{"compound": "PtNi3Al6", "space_group": "P3m1, no. 156", "system": "(11-20)-oriented surface, 4.1 Å thick layer", "method": "HSE06 hybrid DFT", "vacuum work function [eV]": 4.7}
{"compound": "SrCaSn", "system": "film with its surfaces parallel to the (110) planes, t ≈ 11 Å, outermost Ca atoms replaced with Pb", "method": "DFT (PBEsol)", "remark": "doubtful: the gap is so narrow that the bands may be crossed or inverted", "calculated band gap [eV]": 0.1}
{"compound": "HfCrP", "space_group": "Pnma", "system": "(001) surface, 11.2 Å film", "method": "r2SCAN meta-GGA", "remark": "doubtful", "electronic density of states near the Fermi level (within about 0.2 eV) [states/eV per atom]": 0.660, "spin polarization around the Fermi energy [%]": 38.02, "largest local spin magnetic moment μ_spin [μB]": 2.224}
{"compound": "SrMnGe", "space_group": "P4/nmm", "method": "EV93", "net magnetic moment μ [μB per atom]": 0.7}
{"compound": "Ni4ZnAl", "space_group": "C2/m", "system": "(100) surface, 11.5 Å film", "method": "HSE06 hybrid DFT", "vacuum work function [eV]": 4.3}
{"compound": "Mg2PdAu4Zn", "space_group": "P4/mmm", "system": "neutral Pd-on-Au antisite, 32-atom cell, from the pure elements", "method": "r2SCAN meta-GGA", "remark": "doubtful", "formation energy E_f [eV]": -0.3}
{"compound": "ordered PbS0.4Se0.2Te0.4", "space_group": "C2/m, no. 12", "system": "(0 1 0)-oriented surface, 4.4 Å thick layer", "method": "DFT-LDA", "ionization potential [eV]": 4.8}
{"compound": "Mg4Si3GeP2As6", "space_group": "P1", "method": "PET-OMAD-S (machine-learned potential)", "incompressibility [GPa]": 62}
{"compound": "ScBiSe3", "space_group": "P21/m", "system": "(010) surface, 3.9 Å film", "method": "DFT (PBEsol)", "ionization potential [eV]": 5.6}
{"compound": "LaRh2", "space_group": "P63/mmc", "system": "(10-10) surface, 4.6 Å film", "measured": "bulk LaRh2 (Fd-3m): band gap 0 eV (a metal, no gap)", "method": "r2SCAN+SOC", "calculated band gap [eV]": 0.0}
{"compound": "Ta3TiC2Sn2", "space_group": "P3m1, no. 156", "system": "neutral missing carbon atom (VC) (next to 6 Ta), 32-atom cell, chemical potentials of the pure elements", "method": "DFT (PBEsol)", "formation energy E_f [eV]": 2.0}
{"compound": "CaMgCu2P2", "space_group": "P-3m1, no. 164", "system": "(11-20)-oriented surface, 5.9 Å thick layer", "method": "DFT (PBEsol)", "remark": "doubtful: the gap is so narrow that the bands may be crossed or inverted", "calculated band gap [eV]": 0.0}
{"compound": "TiNbAu8", "space_group": "P4/m, no. 83", "method": "DFT (PBEsol)", "cell volume per atom [Å3/atom]": 17}
{"compound": "FeIrGa", "space_group": "P-62m, no. 189", "method": "r2SCAN meta-GGA", "transverse wave speed c_T in a polycrystalline solid [km s⁻¹]": 2.361, "Debye temperature (elastic) [K]": 327.3}
{"compound": "TaNb12Sb3", "space_group": "Pmmm, no. 47", "method": "r2SCAN meta-GGA", "remark": "doubtful: the average over energy may be far from the value at the Fermi level itself, and can even change the other way", "electronic density of states near the Fermi level (within about 0.4 eV) [states/eV per atom]": 0.711}
{"compound": "KScTeS", "space_group": "C2/m, no. 12", "method": "MACE-MPA-0 (machine-learned potential)", "remark": "doubtful: the cells may differ in a second way, such as a distortion that only some of them made, so their differences needn't come from the stated change", "VRH shear modulus G [GPa]": 17.16, "aggregate Young's modulus Y (VRH) [GPa]": 43.48}
{"compound": "Sr2CaCu2", "space_group": "P4/mbm, no. 127", "system": "neutral interstitial argon atom (Ar_i), 30 atoms per supercell", "method": "HSE06 hybrid DFT", "electronic density of states near the Fermi level (within about 0.4 eV) [states/eV per atom]": 0.555}
{"compound": "Fe6Al2B", "space_group": "P-62m, no. 189", "method": "MACE-MPA-0 (machine-learned potential)", "elastic stiffness coefficient c44 [GPa]": 96.55, "ν_VRH": 0.317, "aggregate compressional wave velocity V_P [km s⁻¹]": 6.146, "transverse wave speed c_T in a polycrystalline solid [km s⁻¹]": 3.182, "Debye temperature (elastic) [K]": 470.9}
{"compound": "YRe4Si2", "space_group": "P4_2/mnm, no. 136", "system": "(0 0 1)-oriented surface, 6.2 Å thick layer", "method": "DFT (PBEsol)", "vacuum work function [eV]": 4.7}
{"compound": "ZnInGaSe3Te", "space_group": "P1, no. 1", "system": "neutral zinc self-interstitial (Zn_i), 35-atom cell, chemical potentials of the pure elements", "method": "r2SCAN meta-GGA", "formation energy E_f [eV]": 1.9}
{"compound": "YbPtGe", "space_group": "Pnma, no. 62", "method": "MACE-MPA-0 (machine-learned potential)", "cell volume per atom [Å3/atom]": 20}
{"compound": "PdNiSn4", "space_group": "P21/c", "system": "(010) surface, 10.4 Å film", "method": "DFT (PBEsol)", "remark": "doubtful: the cells may differ in a second way, such as a distortion that only some of them made, so their differences needn't come from the stated change", "electronic density of states near the Fermi level (within about 0.2 eV) [states/eV per atom]": 0.437}
{"compound": "ordered Ga0.4Al0.6N", "space_group": "R3m, no. 160", "system": "neutral missing gallium atom (VGa) (site 1 of 2), 40 atoms per supercell", "method": "r2SCAN meta-GGA", "average outward displacement of the defect's nearest neighbors [Å]": 0.179, "maximum displacement of a host atom from its unrelaxed position [Å]": 0.242}
{"compound": "PtAg3", "system": "film with its surfaces parallel to the (010) planes, approx. thickness: 8 Å, orientation: {110} (parent cubic basis)", "method": "r2SCAN meta-GGA", "calculated band gap [eV]": 0.0}
{"compound": "Ca2CdO3", "space_group": "Immm", "system": "(001) surface, 20.0 Å film", "method": "HSE06 hybrid DFT", "calculated band gap [eV]": 2.6}
{"compound": "In2Al2AsSb3", "space_group": "P-4m2", "system": "neutral As-on-Sb antisite (next to 4 In), 32-atom cell, from the pure elements", "method": "SCAN+rVV10", "remark": "doubtful: it includes the strain energy of another functional's geometry", "formation energy E_f [eV]": -0.3}
{"compound": "NaBGeO4", "space_group": "I-4, no. 82", "method": "HSE06 hybrid DFT", "electron effective mass m* [m₀]": 0.51}
{"compound": "LaPt4Ag", "space_group": "F-43m, no. 216", "system": "indium substitutional on silver (InAg), 1 in every 8 substituted", "method": "DFT (PBEsol)", "ΔE_sub [eV]": -1.0}
{"compound": "Sr2Au3Ag", "space_group": "Cm, no. 8", "system": "neutral missing gold atom (VAu) (site 3 of 3), 24-atom cell, chemical potentials of the pure elements", "method": "r2SCAN meta-GGA", "formation energy E_f [eV]": 1.4}
{"compound": "ordered Mg0.5Cd0.25Zn0.25O", "space_group": "Cmmm, no. 65", "method": "DFT (PBEsol)", "cell volume per atom [Å3/atom]": 11}
{"compound": "ordered AlP0.5As0.5", "space_group": "R-3m, no. 166", "system": "neutral arsenic on the phosphorus site (AsP), 32-atom cell, chemical potentials of the pure elements", "method": "r2SCAN+SOC", "remark": "doubtful: it includes the strain energy of another functional's geometry", "formation energy E_f [eV]": 0.3}
{"compound": "VAl2Cl8", "space_group": "C2/c, no. 15", "system": "neutral vanadium self-interstitial, 44-atom cell, chemical potentials of the pure elements", "method": "DFT-LDA", "remark": "doubtful: it includes the strain energy of another functional's geometry", "formation energy E_f [eV]": 2.6}